First-principles data

MnAuSn [F-43m], (110) surface, ending in MnAuSn over MnAuSn by r2SCAN -> work function 4.52 eV
beta-Ga2O3, C-Ga pair (C_O–Ga_i) by r2SCAN (remark: C_O–Ga_i(+6) may not be converged) -> (6+/3+) level relative to the valence band maximum 0.70 eV
In7GaP8 [F-43m], (110) surface, ending in In3GaP4 over P, from the bulk band edges by HSE06 -> IP 5.64 eV
clinopyroxene MgGeO3 [C2/c], Ge-on-Mg antisite defect, site 4e at 0 0.09 0.25 by DD-RSH-CAM (remark: further charges may be stable) -> (2+/0) level relative to the valence band maximum 4.82 eV, (2+/0) level's depth below the conduction band minimum 1.81 eV